PBEsol predicts that HfZrTiRuN4 (P2/m) has a volume of 10.5 Å³ per atom.